At the r²SCAN level, thortveitite-type indium disilicate (biaxially strained by -4.5% in the (010) plane, cell otherwise fixed) (remark: doubtful) shows a reciprocal of the direction-averaged inverse hole effective mass of 2.186 m0.
According to SCAN, Al3B2N6Sc (P3m1, trigonal) (pressurized to 10 GPa) has a reciprocal of the direction-averaged inverse hole effective mass of 0.955 m0.
According to GGA-PBEsol, BGa2N4Sc (R3m, rhombohedral) (lattice fixed to that of ScAl2BN4) has a reciprocal of the direction-averaged inverse hole effective mass of 0.704 m0.
At the GGA-PBEsol level, GaAl4P4As (R3m) shows a reciprocal of the direction-averaged inverse hole effective mass of 0.329 m0 and a median optical transition energy of 4.490 eV.
According to r²SCAN, Al5As4In2P3 (R3m, rhombohedral) (pressurized to 2 GPa) has a reciprocal of the direction-averaged inverse hole effective mass of 0.292 m0.
According to GGA-PBEsol, Lu2S3 (lutetium(III) sulfide) (Pnma, orthorhombic) (under uniaxial strain of +2% in the [001] direction, other dimensions fixed) has a reciprocal of the direction-averaged inverse hole effective mass of 0.511 m0, a total energy per atom referenced to zero strain of 2.504 meV atom⁻¹ and an axial stress under uniaxial loading (tensile positive) of 2.253 GPa.
According to HISS, Cl4Ge2H2 (P2_1/c, monoclinic) (remark: doubtful) has a reciprocal of the direction-averaged inverse hole effective mass of 6.701 m0.
At the rSCAN level, LiNbRhTl (F-43m, cubic) shows a reciprocal of the direction-averaged inverse hole effective mass of 0.327 m0.